Computed values

Crystal	Symmetry	Method	Result
ZrMg$_{2}$Sc	No. 99	r2SCAN	imaginary part of the dielectric constant due to interband transitions at 3 eV 12; imaginary part of the dielectric constant due to interband transitions at 5 eV 3.2
Ta$_{3}$SnS$_{8}$	No. 186	r2SCAN	imaginary part of the dielectric constant due to interband transitions at 0.5 eV 22; imaginary part of the dielectric constant due to interband transitions at 0.75 eV 17; imaginary part of the dielectric constant due to interband transitions at 1 eV 9.8; imaginary part of the dielectric constant due to interband transitions at 1.25 eV 10; imaginary part of the dielectric constant due to interband transitions at 1.5 eV 12; imaginary part of the dielectric constant due to interband transitions at 2 eV 8.2
RhZr$_{10}$Sb$_{5}$	No. 97	r2SCAN	imaginary part of the dielectric constant due to interband transitions at 0.5 eV 71; imaginary part of the dielectric constant due to interband transitions at 0.75 eV 61; imaginary part of the dielectric constant due to interband transitions at 1 eV 42; imaginary part of the dielectric constant due to interband transitions at 1.25 eV 32; imaginary part of the dielectric constant due to interband transitions at 1.5 eV 25; imaginary part of the dielectric constant due to interband transitions at 2 eV 14
Y$_{2}$GeSe	No. 141	r2SCAN+rVV10	imaginary part of the dielectric constant due to interband transitions at 3 eV 9.2; imaginary part of the dielectric constant due to interband transitions at 5 eV 8.0
V$_{4}$Ta$_{2}$C$_{3}$P$_{3}$	No. 15	r2SCAN	imaginary part of the dielectric constant due to interband transitions at 3 eV 15; imaginary part of the dielectric constant due to interband transitions at 5 eV 12
CuBa$_{2}$Ge$_{3}$	No. 69	r2SCAN	imaginary part of the dielectric constant due to interband transitions at 0.5 eV 17; imaginary part of the dielectric constant due to interband transitions at 0.75 eV 22; imaginary part of the dielectric constant due to interband transitions at 1 eV 19; imaginary part of the dielectric constant due to interband transitions at 1.25 eV 14; imaginary part of the dielectric constant due to interband transitions at 1.5 eV 16; imaginary part of the dielectric constant due to interband transitions at 2 eV 15
In$_{2}$PtBa$_{6}$O	No. 225	r2SCAN	imaginary part of the dielectric constant due to interband transitions at 3 eV 5.6; imaginary part of the dielectric constant due to interband transitions at 5 eV 3.0
GaHgTi$_{4}$N$_{2}$	No. 187	r2SCAN	imaginary part of the dielectric constant due to interband transitions at 3 eV 13; imaginary part of the dielectric constant due to interband transitions at 5 eV 12